First-principles data

crystal & space group & system & functional & longest distance from Zn to its first shell of neighbours [Å] & change in volume [%] \\
\hline
orthorhombic Mg3Zn2O5 & Immm & at 6 GPa & r2SCAN & 2.129 & -3.081 \\